## δ-Ni2Si(100) slab in which one Ni atom 3.8 Å below the Ni-terminated surface is replaced by Cl, axis convention b < a < c, Cl relaxes away from the substitutional site
BEEF-vdW on rescaled rev-vdW-DF2 geometries results
remark: the same calculation in rev-vdW-DF2 missed its lab check on pure metals; the clean slab may be magnetic
formation energy of substitutional Cl on the Ni site, with μ_Cl from gas-phase HCl − ½ H2 and μ_Ni from ferromagnetic bulk Ni: 4.51 eV

## Hf in place of one Co atom 2.1 Å below the Al/Co-terminated CoAl(110) surface
r²SCAN+rVV10 on rescaled rev-vdW-DF2 geometries results
remark: the same calculation in rev-vdW-DF2 missed its lab check on pure metals; the slab may have a lower magnetic state
E_sub (Hf from Hf(s), Co to FM Co(s)): 1.20 eV
segregation energy relative to the equivalent site 4.1 Å below the surface (negative if this site is favored): -1.72 eV